Simulation summary

With DD-PBE0 on HSE06 geometries, we obtain for the (N_O + La_Zr) complex in monoclinic zirconia (charge +1, spin 1/2, on the O site with 3 Zr at a mean 2.09 Å, about C1 symmetry, nucleus: Zr with 6 O at 2.06 to 2.29 Å and 1 N at 2.31 Å, 2.31 Å from the atom with the most spin) (remark: the isotropic part lacks core polarization) an axial hyperfine parameter b of ⁹¹Zr (defined by A∥ = a + 2b) of 0.62 MHz.
With PBEsol on HSE06 geometries, we obtain for the (V_O + La_Hf) complex in ordered Hf0.5Zr0.5O2 (Pc, no. 7) (polar orthorhombic phase, Hf and Zr in alternate (001) planes, charge 0, spin 1/2, on the O site with 2 Hf and 1 Zr at a mean 2.11 Å, about C1 symmetry, nucleus: Zr with 7 O at 2.04 to 2.27 Å, 3.53 Å from the atom with the most spin) (remark: the isotropic part lacks core polarization) an axial hyperfine parameter b of ⁹¹Zr (defined by A∥ = a + 2b) of -0.68 MHz.